We ran r²SCAN on rhombohedral CeYSeS (R3m) and found that its nearest neighbours (Y–S) is 2.74 Å, its nearest neighbours (Ce–S) is 2.88 Å and its nearest neighbours (Y–Se) is 2.92 Å.

We ran r2SCAN+rVV10 on tetragonal Ca$_{4}$LaSe$_{5}$ (I4/mmm) and found that its nearest neighbours (Ca–Se) is 2.94 Å and its nearest neighbours (La–Se) is 2.97 Å.

When cubic MnCo$_{4}$In (F-43m) is calculated with r²SCAN, the nearest neighbours (Co–Co) is 2.38 Å, the nearest neighbours (Co–In) is 2.81 Å and the nearest neighbours (Mn–Co) is 2.81 Å.

We ran r2SCAN+rVV10 on NpSb (P4/mmm) and found that its nearest neighbours (Np–Sb) is 3.31 Å.

When orthorhombic NbS (Pnma) is calculated with r²SCAN, the nearest neighbours (Nb–S) is 2.49 Å.

When PdAg2Au9 (P4/mmm) is calculated with r²SCAN, the nearest neighbours (Au–Au) is 2.87 Å, the nearest neighbours (Pd–Au) is 2.87 Å and the nearest neighbours (Ag–Au) is 2.90 Å.

When tetragonal AuSn$_{5}$Sb$_{4}$ (I4/mmm) is calculated with r2SCAN+rVV10, the nearest neighbours (Au–Sn) is 2.78 Å and the nearest neighbours (Sn–Sb) is 3.01 Å.

When tetragonal Rb$_{2}$NaMg$_{2}$H$_{7}$ (I4/mmm) is calculated with r²SCAN, the nearest neighbours (Mg–H) is 1.88 Å, the nearest neighbours (Na–H) is 2.73 Å and the nearest neighbours (Rb–H) is 2.84 Å.